Calculated properties

When gallium at the silicon position in 2H-Si0.5Ge0.5 (Ga doping level: 25%) is calculated with DFT (PBEsol), the cell parameter a is 3.904 Å, the lattice constant c is 6.618 Å, the ⟨dNN⟩ (dopant site, 4-fold coordination) is 2.480 Å and the volume change per atom is 1.933 %. We ran MACE-MPA-0+D3(BJ) (machine-learned potential) on an atomically thin sheet of Bi2 Te3 (R-3m) (1L nanosheet) and found that its formation enthalpy is -0.15 eV/atom. We ran HSE06 hybrid DFT on antimony at the germanium position (site 5 of 5) in C1 Ge1 (Cm) (1/15 substitution) and found that its calculated largest energy gap near the Fermi level is 2.682 eV and its calculated energy gap between occupied and unoccupied states is 0.000 eV. We ran DFT (PBEsol) on H substituting for N (site 4 of 4) in Ti3Mo5N8 (Pmm2) (6.25% H) and found that its density of states within about 0.4 eV of the Fermi energy is 0.368 states/eV per atom. We ran DFT (PBEsol) on a (100)-oriented surface of ordered Si1.5Ge0.5C (C2) (14.9 Å thick film) and found that its γ_surf is 1.48 J m-2. We ran DFT (PBEsol) on a (100)-oriented surface of K1 La1 O6 Ti2 (I-42m) (11.1 Å thick film) and found that its ionization potential (IP) is 6.03 eV. We ran r2SCAN0 on Al1 O3 Sc1 (R3c) and found that its calculated largest energy gap near the Fermi level is 7.779 eV and its calculated energy gap between occupied and unoccupied states is 7.779 eV. When an atomically thin sheet of ordered InTe0.5Se0.25S0.25 (Cm) (layer count 2) is calculated with rev-vdW-DF2, the calculated minimum direct band gap is 0.580 eV.